Calculated properties

Compound, Symmetry, System, Functional, γ_surf [J/m^2]
trigonal BaLaPd2P2, P-3m1, "(11-20) surface plane, thickness t = 4.2 Å", r2SCAN, 1.09